First-principles data

Within DFT-r2SCAN, V_O–H complex near the a-SiO2/a-InGaZnO4 interface (1.6 Å into the amorphous SiO2 from interface 1) (remark: one site in one model; shallow levels aren't counted; the passivant doesn't stay bonded at the defect) is found to have a charge state stable throughout the band gap of amorphous InGaZnO4 of 3 e.